Simulation summary

According to r²SCAN, NbFePt6 (space group P4/mmm, #123) has an asymmetry parameter of the electric field gradient at Fe of 0.08.
At the r²SCAN level, Ba8RhAu2In (space group P2/m, #10) shows an asymmetry parameter of the electric field gradient at Rh of 0.08, a Vzz(Au) of -5.17 ×10²¹ V/m², an asymmetry parameter of the electric field gradient at Au of 0.05, an absolute value of the nuclear quadrupole coupling constant of gold of 68.3 MHz and a highest nuclear quadrupole resonance frequency of gold of 34.2 MHz.
At the r²SCAN level, NiRh5Pt6 (space group Immm, #71) shows an asymmetry parameter of the electric field gradient at Ni of 0.45.
At the r²SCAN level, BaLaAu2 (space group Pmn21, #31) shows an asymmetry parameter of the electric field gradient at La of 0.05.
At the r²SCAN level, MnRh5Pt6 (space group Immm, #71) shows an asymmetry parameter of the electric field gradient at Mn of 0.43.
According to r²SCAN, La2RuAu (space group P2/m, #10) has an asymmetry parameter of the electric field gradient at La of 0.15.
According to r²SCAN, Ba2PdAu4Ga3 (space group P-4m2, #115) has an asymmetry parameter of the electric field gradient at Ba of 0.05.
According to r²SCAN, Pd4Pt3Cu2 (space group C2/m, #12) has an asymmetry parameter of the electric field gradient at Cu of 0.11.
At the r²SCAN level, Ca5Ag2Au2 (space group Cmce, #64) shows an asymmetry parameter of the electric field gradient at Ag of 0.10, a Vzz(Au) of -11.9 ×10²¹ V/m², an asymmetry parameter of the electric field gradient at Au of 0.04, an absolute value of the nuclear quadrupole coupling constant of gold of 158 MHz and a highest nuclear quadrupole resonance frequency of gold of 78.9 MHz.
According to r²SCAN, ScPtGaSi (space group Amm2, #38) has an asymmetry parameter of the electric field gradient at Si of 0.23.
According to r2SCAN+rVV10, Cs2AuO2 (space group I4/mmm) has an asymmetry parameter of the electric field gradient at Cs of 0.03, a highest nuclear quadrupole resonance frequency of cesium of 0.111 MHz, a Vzz(Au) of -61.9 ×10²¹ V/m² and an asymmetry parameter of the electric field gradient at Au of 0.63.
At the r²SCAN level, Fe3Rh2Ir6 (space group P-1, #2) shows an asymmetry parameter of the electric field gradient at Rh of 0.14.
At the r²SCAN level, Ni2Pd2Pt5 (space group C2/m, #12) shows an asymmetry parameter of the electric field gradient at Pd of 0.37.
At the r²SCAN level, Hf2Ni2Ir (space group P4/mbm, #127) shows an asymmetry parameter of the electric field gradient at Hf of 0.48 and a highest nuclear quadrupole resonance frequency of hafnium of 43.6 MHz.
According to r²SCAN, MoNi14Pt (space group Amm2, #38) has an asymmetry parameter of the electric field gradient at Mo of 0.47, a Vzz(Pt) of 11.8 ×10²¹ V/m² and an asymmetry parameter of the electric field gradient at Pt of 0.08.
According to r²SCAN, HfAu4Ga (space group Cmmm, #65) has an asymmetry parameter of the electric field gradient at Hf of 0.10.
At the r2SCAN+rVV10 level, the Mössbauer hyperfine parameters of 121Sb in BaSbI (space group Cmcm, #63) shows an asymmetry parameter of the electric field gradient at Sb of 0.03.
At the r²SCAN level, NiRh2Pt5 (space group Fmmm) shows an asymmetry parameter of the electric field gradient at Rh of 0.76.
At the r²SCAN level, CoIr3 (space group Pmm2) shows an asymmetry parameter of the electric field gradient at Co of 0.27.
According to r2SCAN+rVV10, La6Co2Ir (space group P-31m, #162) has an asymmetry parameter of the electric field gradient at Ir of 0.00, an absolute value of the nuclear quadrupole coupling constant of iridium of 91.4 MHz and a highest nuclear quadrupole resonance frequency of iridium of 45.7 MHz.
At the r²SCAN level, WNi5Pt6 (space group Immm) shows an asymmetry parameter of the electric field gradient at W of 0.36.
At the r²SCAN level, PuPdPt2 (space group P4/mmm, #123) shows an asymmetry parameter of the electric field gradient at Pd of 0.09, a Vzz(Pt) of -18.8 ×10²¹ V/m² and an asymmetry parameter of the electric field gradient at Pt of 0.34.
According to r²SCAN, VPd5Au2 (space group Pbam, #55) has an asymmetry parameter of the electric field gradient at V of 0.17, a Vzz(Au) of -6.70 ×10²¹ V/m² and an asymmetry parameter of the electric field gradient at Au of 0.09.
According to r2SCAN+rVV10, RaAuAmSe3 (space group Cmcm, #63) has an asymmetry parameter of the electric field gradient at Ra of 0.59, a Vzz(Au) of -8.51 ×10²¹ V/m², an asymmetry parameter of the electric field gradient at Au of 0.62, an absolute value of the nuclear quadrupole coupling constant of gold of 113 MHz and a highest nuclear quadrupole resonance frequency of gold of 59.8 MHz.
At the r²SCAN level, Ca2FePt2 (space group Immm) shows an asymmetry parameter of the electric field gradient at Fe of 0.16.
According to r²SCAN, La2RuPt3Ga4 (space group P-4m2, #115) has an asymmetry parameter of the electric field gradient at La of 0.15.
At the r²SCAN level, CaNi2Pt (space group R-3m, #166) shows an asymmetry parameter of the electric field gradient at Ni of 0.15.
At the r²SCAN level, Ir3Sn2Ge2 (space group C2/m) shows an asymmetry parameter of the electric field gradient at Ge of 0.14.
At the r²SCAN level, RhPt2Cu8 (space group C2/m, #12) shows an asymmetry parameter of the electric field gradient at Rh of 0.40, a Vzz(Pt) of 6.70 ×10²¹ V/m² and an asymmetry parameter of the electric field gradient at Pt of 0.06.
At the r²SCAN level, KLiPuS3 (space group Cmcm, #63) shows an asymmetry parameter of the electric field gradient at K of 0.60, a Vzz(Li) of 0.048 ×10²¹ V/m² and an asymmetry parameter of the electric field gradient at Li of 0.98.
According to r²SCAN, LiIr(SO4)2 (space group C2/m, #12) has an asymmetry parameter of the electric field gradient at Li of 0.05, a Vzz(Ir) of 5.29 ×10²¹ V/m² and an asymmetry parameter of the electric field gradient at Ir of 0.82.
At the r²SCAN level, Ba6NiPt (space group P-31c, #163) shows an asymmetry parameter of the electric field gradient at Ba of 0.34 and a Vzz(Ni) of -0.16 ×10²¹ V/m².